Simulation summary

Crystal; Case; Theory; Remark; Layer-averaged bond length for cation layer 1 (layer 1 outermost, both faces averaged) [Å]; Layer-averaged bond length for cation layer 2 (layer 1 outermost, both faces averaged) [Å]; Layer-averaged bond length for cation layer 3 (layer 1 outermost, both faces averaged) [Å]; Layer-averaged bond length for cation layer 4 (layer 1 outermost, both faces averaged) [Å]
freestanding (-101)-oriented monoclinic HfO2 (P21/c) thin film with a thickness of 8 cation layers; 2 O replaced by 2 F apiece on each surface per 35 Å² cell; r2SCAN+rVV10; not checked against measurements; 2.045; 2.115; 2.122; 2.124